First-principles data

* NiCo2W (P4/mmm), +2.4% [001] uniaxial strain: WC (remark: doubtful: the average over energy may be far from the value at the Fermi level itself, and can even change the other way) density of electronic states g(E) within roughly 0.2 eV on either side of the Fermi level 0.555 states/eV per atom
* elemental ruthenium, biaxially strained by -0.8% in the (0001) plane: GGA-PBEsol min. optical phonon freq. at Γ (imag. as negative) 201.6 1/cm
* SnAg2SbSe4 (P2/m): GGA-PBEsol cell volume per atom 22 A^3/atom
* PbGe3O8 (C2/m), -0.8% [010] uniaxial strain: PET-OMat-S+D3(BJ) (machine-learned potential) E(ε) − E(0) 0.712 meV/atom, applied uniaxial stress (σ > 0 for tension) -2.546 GPa
* C36H22Br3N10 (P-1), pressurized to 0.5 GPa: r2SCAN+D3(BJ) (remark: without LO-TO splitting) highest-frequency Γ mode without LO–TO splitting 3217 1/cm
* Sc4AsTeSeS (P2/m): SCAN density of electronic states g(E) within roughly 0.4 eV on either side of the Fermi level 0.459 states/eV per atom
* InMg3Te4 (Cmmm): r²SCAN density of electronic states g(E) within roughly 0.2 eV on either side of the Fermi level 0.176 states/eV per atom
* FeCoNi3 (Cmcm): PET-OMat-S (machine-learned potential) bulk modulus 182 GPa
* ZnFeSr2O6 (Fm-3m): r²SCAN E_form -2.1 eV per atom
* InSbSSe2 (P3m1), +1% uniaxial strain along [11-20], other dimensions held: HSE06+D3(BJ) calculated direct band gap 0.900 eV, m_h* (harmonic average over directions) 0.538 m_e, median photon energy of the optical transitions 3.690 eV
* BaSrP2F10 (Imm2): r²SCAN electron effective mass m* 1.71 m_e
* Pd6FeMg (Fmm2): PET-OMat-S (machine-learned potential) cell volume per atom 15 A^3/atom
* LuNaTe2 (P63/mmc): PBEsol+D3 calculated band-gap energy 1.1 eV
* C2HgN2Se2 (P21/c), -2% uniaxial strain along [010]: PET-OMAD-S+D3(BJ) (machine-learned potential) E(ε) − E(0) 0.389 meV/atom, applied uniaxial stress (σ > 0 for tension) -0.342 GPa
* MgAl2O4 spinel (Fd-3m), -0.75% uniaxial strain along [111]: r2SCAN-L spectral reflectance at 589 nm 6.959 %, n at 589 nm 1.717, k (589 nm) 0.000, n at 193 nm 1.965, k (193 nm) 0.158; vs measured: unstrained MgAl2O4 (spinel, Fd-3m): refractive index = 1.719 (at 589 nm, natural mineral)
* AgCr2N (Pmmn): GGA-PBEsol (remark: not the ground state) density of electronic states g(E) within roughly 0.2 eV on either side of the Fermi level 0.979 states/eV per atom, spin polarization P close to the Fermi level 15.63 %
* WN (P63/mmc): LDA calculated band-gap energy 0.0 eV
* IrY6TeSe (P-62c): GGA-PBEsol cell volume per atom 25 A^3/atom
* Zr6CuSn (Pm-3), -1% uniaxial strain along [111]: GGA-PBEsol cell volume per atom 20 A^3/atom
* zinc-blende SiGe (F-43m): r²SCAN cell volume per atom 21 A^3/atom
* GaAlIn3P2As3 (Pm), uniaxial ε_[001] = -2.4%, ε_⊥ = 0: GGA-PBEsol calculated direct band gap 0.396 eV
* ZnSnO2 (P21/m), pressurized to 10 GPa: rev-vdW-DF2 calculated band-gap energy 0.4 eV
* YHI2 (P63/mmc): r2SCAN+D3(BJ) electron effective mass m* 0.77 m_e
* Hf5MoCo4 (P4/mmm), +3% shear strain between [100] and [001]: r²SCAN density of electronic states g(E) within roughly 0.2 eV on either side of the Fermi level 0.574 states/eV per atom, spin polarization P close to the Fermi level 31.18 %, max. atomic spin moment m_s 1.413 Bohr magnetons, E(ε) − E(0) 3.475 meV/atom, shear component of the stress tensor 2.234 GPa
* Zn2AuMgGe (I4mm): PBEsol+SOC calculated band-gap energy 0.0 eV
* WMoCo8Al2 (P3m1): HISS calculated band-gap energy 0.0 eV
* Ga4V2Sc (I4/mmm): MACE-MPA-0 (machine-learned potential) E_form -0.4 eV per atom
* Ca3Ag2In (P4/mmm): rMS-RPBEl (remark: doubtful) density of electronic states g(E) within roughly 0.2 eV on either side of the Fermi level 0.665 states/eV per atom
* CuAg4Ba2Ge3 (P-4m2), biaxially strained by +1.5% in the (001) plane: vdW-DF2 E(ε) − E(0) 2.092 meV/atom, ⟨σ_∥⟩ (tension positive) 0.717 GPa
* Sr3PSb (Pmmn): DD-r2SCANH calculated direct band gap 1.683 eV, median photon energy of the optical transitions 4.053 eV
* Rh8MoTa (Cmmm): r²SCAN density of electronic states g(E) within roughly 0.2 eV on either side of the Fermi level 1.033 states/eV per atom
* NiIrMnV (Pmmm): GGA-PBEsol (remark: doubtful) cell volume per atom 12 A^3/atom